Computed values

Crystal  Space group  System  Method  Remark  Energy of formation [eV per atom]
SbBiSeTe2  -  sheet  PBEsol+D3  -  -0.14
TaNb3Bi2P2  Pmm2, orthorhombic  -  rSCAN  doubtful: it includes the strain energy of another functional's geometry  -0.22
GeSSe  P3m1, trigonal  -  PET-MAD-S 1.6+D3(BJ) (machine-learned potential)  -  -0.26
CsInCl3  Fm-3m, cubic  -  PET-OMAD-S (machine-learned potential)  -  -1.50
KAgTa2O6  P4/mmm, tetragonal  2 + 2 superlattice  GGA-PBE  -  -2.31
SrLaGe4  P6/mmm, hexagonal  2 + 2 superlattice  PET-OMAD-S (machine-learned potential)  -  -0.59
YBiSc2O6  P-3m1  1 + 1 superlattice  GGA-PBE  -  -2.93
Nb2Mo2W2IrPt  P1, triclinic  4 + 4 superlattice  DFT-LDA  -  -0.19
KLaSb  Imm2, orthorhombic  -  MACE-MPA-0 (machine-learned potential)  -  -0.53
BaSrCd4As4  P-3m1, trigonal  2 + 2 superlattice  r²SCAN  -  -0.79
HfMoN2  P-3m1, trigonal  -  PET-OMAD-S (machine-learned potential)  -  -1.01
Bi2Zn  I4/mmm  -  PET-OMat-S (machine-learned potential)  -  0.15
Ga3AlP2Sb2  Cm, monoclinic  -  GGA-PBE  -  -0.24
Cd2Sn2SSe2Te  Pmm2, orthorhombic  4 + 4 superlattice  DFT-LDA  -  -0.38
Fe2Co3Ni3  P-4m2, tetragonal  -  r2SCAN+rVV10  doubtful: it includes the strain energy of another functional's geometry  -0.08
ThAg2  P6/mmm  -  GGA-PBEsol  -  -0.18